DFT results

Within transition-state theory on HSE06-D3(BJ)//r²SCAN+rVV10, the reaction O-H* + MoCp2H2 → O-MoH(C5H5)2* + H2 (MoCp2H2 = bis(cyclopentadienyl)dihydridomolybdenum) on a-SiO2 (4.1 OH/nm²) (1.45 nm² slab cell, gas phase at 10 Pa) (remark: not checked against measurements; one patch of a glass that a learned potential made; the reference surface relaxed to a lower form; the slab has a lower form; the surface rearranged as it relaxed) is found to have a log10 of the rate constant of desorption of the gaseous product in s⁻¹ (250 °C) of 12.4.